Computed values

At the r2SCAN meta-GGA level, the (001) facet of orthorhombic W2Ta (space group No. 69) (6.7 Å thick) shows a work function of 5.0 eV.
According to r2SCAN meta-GGA, the (11-20) surface of W2Ag (space group P-3m1) (11.6 Å film) has a work function of 5.0 eV.